Computed values

With r2SCAN, we obtain for CaO₆PbZr₂ in No. 65 a ρ of 6.366 g/cm^3, a mean nearest-neighbor separation of 2.186 Å, a length of lattice vector a of 8.106 Å, a lattice parameter b of 8.115 Å, a c lattice constant of 4.170 Å and an average of the 8 shortest interatomic distances from the Pb site of 2.730 Å.

With r2SCAN, we obtain for HfSe in No. 187 a ρ of 11.12 g/cm^3, a mean nearest-neighbor separation of 2.712 Å, a length of lattice vector a of 3.512 Å, a c lattice constant of 3.601 Å and an average of the 6 shortest interatomic distances from the Se site of 2.712 Å.

Calculations on B2 CoGa in Pm-3m with PBEsol yield a ρ of 9.328 g/cm^3, a mean nearest-neighbor separation of 2.459 Å, a length of lattice vector a of 2.840 Å and an average of the 8 shortest interatomic distances from the Ga site of 2.459 Å. Experimentally, it has a = 2.882 Å (CsCl type).

With PBEsol, we obtain for AlN₄ScY₂ in No. 10 a ρ of 5.253 g/cm^3, a mean nearest-neighbor separation of 2.247 Å, a length of lattice vector a of 5.619 Å, a lattice parameter b of 3.241 Å, a c lattice constant of 5.659 Å and a conventional unit cell angle β of 110.3 deg.

With PBEsol, we obtain for Ag₂AlGaS₄ in No. 40 a ρ of 4.355 g/cm^3, a mean nearest-neighbor separation of 2.297 Å, a length of lattice vector a of 7.843 Å, a lattice parameter b of 7.958 Å and a c lattice constant of 10.77 Å.

With PBE, we obtain for O₂Ti in No. 154 a ρ of 2.193 g/cm^3, a mean nearest-neighbor separation of 1.822 Å, a length of lattice vector a of 5.756 Å, a c lattice constant of 6.324 Å and a shortest Ti–X distance (X any atom) of 1.822 Å. When O2Ti (rutile, P42/mnm) is measured, the density is 4.25 g/cm³ (synthetic).

With PBE, we obtain for LaMoSb3 in Pbcm a ρ of 7.617 g/cm^3, a mean nearest-neighbor separation of 2.931 Å, a length of lattice vector a of 13.40 Å, a lattice parameter b of 6.412 Å, a c lattice constant of 6.089 Å and an average of the 8 shortest interatomic distances from the Mo site of 2.852 Å.

Calculations on ZrNb2N3 in I4/mmm with PBE yield a ρ of 7.836 g/cm^3, a mean nearest-neighbor separation of 2.195 Å, a length of lattice vector a of 3.162 Å, a c lattice constant of 13.52 Å and an average of the 6 shortest interatomic distances from the Zr site of 2.234 Å.